DFT results

hybrid DFT (HSE06) run on CuBe2AlSe4 in Cmc21 finished: formation energy = -0.8 eV per atom
DFT (r2SCAN) run on Pd₅Tl in P-62m, No. 189 finished: formation energy = -0.1 eV per atom
DFT (r2SCAN) run on NaReO4 in F-43m finished: formation energy = -1.9 eV per atom; vs expt.: NaReO4 (I41/a): formation enthalpy -249.4 kcal/mol (298 K)
r2SCAN+rVV10 run on CsFePO4 in Pnma finished: formation energy = -2.2 eV per atom